| Crystal | System | Method | Remark | Atoms-in-molecules (AIM) charge of the reacting Cu atom at the transition state [e] | Atoms-in-molecules (AIM) charge of the reacting C atom at the transition state [e] | Atoms-in-molecules (AIM) charge of the reacting H atom at the transition state [e] |
|---|---|---|---|---|---|---|
| clean (111) facet of Cu | reaction Ru(EtCp)2 → C14H17Ru* + H* (by C-H scission; Ru(EtCp)2 = bis(ethylcyclopentadienyl)ruthenium) at a full inhibitor layer of hexafluoroacetylacetone (enol) (bound by Hhfac → C5HO2F6* + ½ H2; 2.7 per nm²), A = 1.48 nm² per cell | r²SCAN+rVV10 | the inhibitors move aside, over an unknown barrier | 0.15 | -0.17 | -0.10 |